Q: What does r2SCAN meta-GGA give for Ti2ReNi (space group Fm-3m)?
A: The crystallographic density D_x is 9.94 g cm⁻³, the cohesive energy of the solid is 5.84 eV per atom and the total density of states (TDOS) at E_F is 0.67 per eV per atom.